Computed values

HISS run on diamond cubic Si (Fd-3m), Au on Si's site next to Te on Si's site, net spin 2 μB at charge +1 and 1 μB at charge 0 (remark: the spin is unsure; such values missed their lab check) finished: relaxation energy (charge +1, from the geometry of charge 0) = 0.18 eV, Huang Rhys factor (charge +1, from the geometry of charge 0) = 12, effective phonon energy (charge +1, along the +1/0 configuration coordinate) = 16 meV, relaxation energy (charge 0, from the geometry of charge +1) = 0.17 eV, Huang Rhys factor (charge 0, from the geometry of charge +1) = 11, effective phonon energy (charge 0, along the +1/0 configuration coordinate) = 15 meV
HSE06 ΔSCF on r2SCAN geometries run on InGaZnO4 quenched into the amorphous state at 3 K ps⁻¹, Zn atom (neighbours O at 1.92, 1.99 and 2.14 Å; H at 1.66 Å; nearest metal Ga at 2.94 Å; 1.66 Å from the defect) at an O vacancy holding two H (charge 0; as two H on metals; the missing O was bonded to 3 In and 1 Zn; nearest metals Zn at 1.9 Å, In at 2.2 Å, In at 2.2 Å, In at 2.3 Å and Ga at 3.1 Å) (remark: not checked against measurements; a learned potential made the glass) finished: core-level Zn 2p binding-energy shift (relative to its element's mean in the defect-free film) = 0.15 eV
HISS run on N on O's site in amorphous In-Zn oxide (In:Zn = 1:3), at an O site originally bonded to Zn at 1.93 Å, Zn at 2.02 Å, Zn at 2.03 Å, In at 2.11 Å (remark: a learned potential made the glass; not checked against measurements, and a related check on crystals missed; one site in one model) finished: transition level below conduction band (+1/-1) = 1.17 eV, transition level above valence band (+1/-1) = 1.80 eV
transition-state theory on rev-vdW-DF2 on r2SCAN+rVV10 geometries run on fluorinated silicate glass (SiOF) containing 7 at.% F (Si36F8O68 cell), one Cl2 molecule (remark: not checked against measurements; the glass is a bond-switching model; may hold only below about 10^4 Pa; uncertain by an order of magnitude or more; a real film may be far more permeable) finished: log10 of the permeability in mol/(m s Pa) (dilute gas, 25 °C, median over 5 cells) = -35.0
rev-vdW-DF2 run on reaction Ti(NH2)CpCl* → Ti(NH2)(Cp)* + Cl* on N/Ti-terminated TiN(100) (remark: this method missed its lab check) finished: activation barrier from the adsorbed reactant = 0.84 eV
B2GP-PLYP-D3(BJ)//ωB97X-D3(BJ) run on gaseous AlI3, name: aluminium triiodide finished: vertical ionization energy = 9.40 eV, adiabatic ionization energy = 9.28 eV
PBE0-D3(BJ) on r2SCAN+rVV10 geometries run on a-TiO2, one Ar atom, at one cell's lowest site, centred 1.79 Å from the nearest atom of the undisturbed glass, closest contact Ar to O 2.58 Å (remark: not checked against measurements; a learned potential made the glass; bonds of the glass change) finished: solution energy (from the free gas, negative if bound) = 0.87 eV
ωB97M-V//r2SCAN+rVV10 run on CoCp2 adsorbed on bare AlN(10-10), coverage 1.08 per nm², intact (remark: not checked against measurements; partly dissociated, with a bond stretched by over 18%; a dense layer's value rather than a lone molecule's; at best metastable, as a reacted form is lower in r2SCAN+rVV10) finished: adsorption energy (negative if bound) = -1.84 eV
B2GP-PLYP-D3(BJ)//ωB97X-D3(BJ) run on F⁺ fragment ion production via e⁻ + C2F5Br → CF2BrCF2 + F⁺ + 2e⁻ in the gas phase, parent molecule: bromopentafluoroethane (remark: this method's mean absolute error is over its lab check's limit) finished: thermochemical threshold energy at 0 K = 22.52 eV
RPBE run on Cl on the Al site at the coincidence interface between RuAl(110) and Ti-terminated TiN(111), one solute atom per 1.64 nm², matched at 13:21 surface cells, rotated by 11.3°, TiN strained by 1.7% and -1.2% (remark: not checked against measurements; an idealized interface, with no sites tried inside the TiN) finished: segregation energy from a substitutional site in bulk RuAl (negative if bound) (most stable site) = -1.42 eV
r2SCAN run on molybdenum (#229), unsupported (100) film with a thickness of 0.63 nm, made, 4 atomic layers, 300 K, current along [001] (remark: not checked against measurements; magnetic here, unlike the bulk, perhaps spuriously; functionals differ widely on its moments) finished: ballistic conductance per width = 9.82 G₀/nm, ballistic conductance per cross-sectional area = 1.21 ×10¹⁵ S/m², ratio to the bulk's ballistic conductance per area = 0.980, ratio to the bulk's conductivity (at the same constant relaxation time) = 0.544, share of the ballistic conductance in the majority spin channel = 40 %
r2SCAN ΔSCF on HSE06 geometries run on SiO2 on Si(001) (model 2), Si atom (bonded to 2 O at 1.65 to 1.67 Å and 2 Si at 2.33 to 2.45 Å; 4.3 Å from the defect's centre; 0.4 Å into the amorphous SiO2 from the interface) at interstitial H (charge -1; 3.1 Å into the Si from the interface) in a stack (remark: atoms' shifts narrowly missed their lab check; one small model of the interface; the frozen core made Si's shifts 12% too large in test molecules) finished: core-level Si 2p binding-energy shift (relative to the same atom without the defect) = -0.41 eV
HSE06-D3(BJ)//r2SCAN+rVV10 with a ωB97M-V cluster correction run on α-quartz SiO2(10-10) with 7.6 vicinal silanols per nm², etch step (*O)3Si(OH) + HF(g) → (*O)3SiF + H2O(g) (HF replacing OH, with a neighbouring group of the surface as the proton's relay), 1.31 nm² cell (remark: not checked against measurements) finished: adsorption energy before reaction (negative if bound) = -0.63 eV, reaction energy (from the separated reactants to the separated products) = -0.02 eV, reaction energy (from the separated reactants to the adsorbed products, before desorption) = -0.37 eV, desorption energy of the gaseous product = 0.35 eV
HSE06 (partly with r2SCAN force constants) + T-matrix and Boltzmann transport run on 4H-silicon carbide, F_C center, 4H polytype, hexagonal (h) C site, neutral, 1 unpaired electron, F relaxed off the site, 1e20 defects/cm³ (remark: the same calculation in r2SCAN missed its lab check; leaves out scattering by the defect's spin or reorientation; may not be converged in the phonon mesh; from a small supercell, whose images affect the defect strongly; rough, as a distortion around the defect is nearly unstable) finished: lattice thermal conductivity at 300 K (perpendicular to c) = 163 W/(m K), lattice thermal conductivity at 300 K (along c) = 146 W/(m K)
RPBE + harmonic transition-state theory on rescaled rev-vdW-DF2 geometries and vibrations run on oxygen outdiffusion at the iridium (111) surface, 1.7 O atoms/nm², from its most stable site up to 2.15 Å deep to that on the surface finished: log10 of the rate constant in s⁻¹ (200 °C) = 12.8, log10 of the rate constant in s⁻¹ (300 °C) = 12.9, log10 of the rate constant in s⁻¹ (400 °C) = 12.9
scalar-relativistic ωB97M-V run on an isolated pair of neutral As and Sn atoms, lowest electronic state found, classical scattering by the repulsive part of the potential, by centre-of-mass energy (remark: not checked against measurements) finished: momentum-transfer cross section (at 100 eV) = 4.64 Å², momentum-transfer cross section (at 300 eV) = 2.98 Å², momentum-transfer cross section (at 1000 eV) = 1.68 Å², momentum-transfer cross section (at 3000 eV) = 0.874 Å²
transition-state theory on optB88-vdW//r2SCAN+rVV10 run on clean Ru(0001), tetrakis(dimethylamido)hafnium adsorbed on a full inhibitor layer of acetylacetone (enol) (bound by Hacac → C5H7O2* + ½ H2; 2.5 per nm²), less one molecule per cell,, 1.57 nm² cell (remark: not checked against measurements; with estimated vibrations) finished: Arrhenius activation energy of molecular desorption (250 °C) = 0.99 eV, log10 of the rate constant of molecular desorption in s⁻¹ (150 °C) = 7.3, log10 of the rate constant of molecular desorption in s⁻¹ (250 °C) = 9.6, log10 of the rate constant of molecular desorption in s⁻¹ (350 °C) = 11.1
B3LYP-D4/C-PCM with no outer waters run on aqueous-phase [In(C3H4N2)(H2O)5]3+, octahedral, singlet, ligand bound by 1 ring N, protonated at ring N; ligand, in any protonation state: pyrazole (remark: a structure keeps a stray imaginary mode) finished: bond length from In to the ligand's ring N = 2.173 Å, shortest bond length from In to water = 2.199 Å, longest bond length from In to water = 2.225 Å
HSE06 on r2SCAN+rVV10 geometries run on monoclinic (P21/c) ZrO2 with Sr on 9.38% of the cation sites and compensating vacancies on 4.69% of the O sites, stress-free, one quasi-random Zr29Sr3O61 cell (remark: not checked against measurements) finished: highest filled level relative to the polar Pca21 phase's (aligned at the anions) = -0.07 eV, lowest empty level relative to the polar Pca21 phase's (aligned at the anions) = -0.10 eV
PBEsol run on antipolar orthorhombic HfO2 (space group Pbca) with substitutional tin at 6.25% of cation sites and charge-uncompensated vacancies at 3.12% of O sites, stress-free, one quasi-random Hf30Sn2O62 cell (remark: not checked against measurements) finished: shortest edge of the pseudocubic cell = 4.973 Å, middle edge of the pseudocubic cell = 5.072 Å, longest edge of the pseudocubic cell = 5.225 Å
B2GP-PLYP-D3(BJ)//ωB97X-D3(BJ) run on gas-phase CF3⁺ formation via e⁻ + Si(CF3)Cl2 → SiCl2 + CF3⁺ + 2e⁻ (remark: not checked against measurements) finished: thermochemical threshold energy at 0 K = 10.76 eV
LAK on r2SCAN geometries run on amorphous In2O3, O atom (bonded to 3 In; 1.71 Å from the defect) at interstitial H (charge +1; as a hydroxyl; nearest metals In at 2.6 Å, In at 2.7 Å, In at 2.8 Å, In at 2.9 Å and In at 3.1 Å) (remark: such values missed their lab check; a learned potential made the glass) finished: quadrupole coupling C_Q of ¹⁷O = 2.78 MHz
scalar-relativistic r2SCAN run on isolated Zr⁰–Tc⁰ atom pair, lowest electronic state found, the interaction energy over the bare nuclei's repulsion (remark: not checked against measurements; r2SCAN's free Zr atom has a configuration that isn't the lowest in CCSD(T); r2SCAN's free Tc atom has a configuration that isn't the lowest in CCSD(T)) finished: screening function (1.6 Å apart) = 9.91e-05, screening function (1.8 Å apart) = -0.000239, screening function (2 Å apart) = -0.000346
one-shot HSE06 on r2SCAN+rVV10 orbitals and geometries run on a free-standing (111) film of 2 cation layers cut from polar orthorhombic (Pca21) ZrO2, polar axis c, with 1 × (F⁻ added on the positive face and O replaced by F on the negative face) per 46 Å² cell (remark: this method missed its lab check; the k-mesh can miss a band edge) finished: ionisation energy (from the bulk band edge, polarization's positive face) = 8.52 eV, ionisation energy (from the bulk band edge, polarization's negative face) = 7.96 eV